Simulation summary

Formula	Case	Method	Remark	Decadic logarithm of the fraction of reactive collisions in the infinite-pressure limit at 100 °C	Decadic logarithm of the fraction of reactive collisions in the infinite-pressure limit at 200 °C	Decadic logarithm of the fraction of reactive collisions in the infinite-pressure limit at 300 °C	Decadic logarithm of the fraction of reactive collisions in the infinite-pressure limit at 400 °C
gas-phase addition Rh(Me-amd)(CO)2 + Si2H6 = Rh(Me-amd)(SiH3)2(CO)2	Me-amd: N,N'-dimethylacetamidinate	transition-state theory with Eckart tunneling on ωB97M-V//ωB97X-D3(BJ)	this method missed its lab check on rates; may be far slower at low pressure	-11.8	-10.5	-9.7	-9.0
the gas-phase protolysis Ti(CH3)2Cp2 + CH3OH → Ti(CH3O)(CH3)Cp2 + CH4	-	transition-state theory with Eckart tunneling on ωB97M-V//ωB97X-D3(BJ)	this method missed its lab check on rates	-16.6	-14.4	-13.0	-11.9
protolytic ligand substitution of Al(C2H5)3(g) with CH3C(O)OH(g) that produces Al(CH3C(O)O)(C2H5)2(g) and releases C2H6(g)	-	transition-state theory with Eckart tunneling on ωB97M-V//ωB97X-D3(BJ)	this method missed its lab check on rates; in ωB97M-V at 300 °C it's limited by collisions, so only an upper bound; overstated, as the saddle lies below the reactants	0.0	0.0	0.0	-0.2
gas-phase abstraction Ti(CH3)2Cp2 + H → Ti(CH2)(CH3)Cp2 + H2	-	transition-state theory with Eckart tunneling on ωB97M-V//ωB97X-D3(BJ)	not checked against measurements	-5.0	-4.5	-4.1	-3.8